DFT results

r2SCAN predicts that a vacant O site with 2 additional H near the a-SiO₂/a-InGaZnO₄ interface (model #2) (at a depth of 1.2 Å in amorphous InGaZnO₄ from interface 1) (remark: one site in one model; shallow levels aren't counted; the passivant doesn't stay bonded at the defect; the defect moves or rebonds away from this site) has a q for E_VBM ≤ E_F ≤ E_CBM in a-InGaZnO₄ of 4 e.
HSE06 gives defect complex of W_Ga and F near the interface of amorphous Al₂O₃ on amorphous InGaZnO₄ (at a depth of 2.4 Å in amorphous InGaZnO₄ from interface 1) (remark: one site in one model; shallow levels aren't counted; includes a wider rearrangement of the stack) a q for E_VBM ≤ E_F ≤ E_CBM in a-InGaZnO₄ of 2 e.
TASK gives O vacancy in the vicinity of the a-InGaZnO₄/a-HfO₂ interface (at a depth of 4.4 Å in amorphous HfO₂ from interface 2, 3-fold coordinated by Hf) (remark: one site in one model; shallow levels aren't counted; a lower structure may be missing) a q for E_VBM ≤ E_F ≤ E_CBM in a-InGaZnO₄ of 2 e.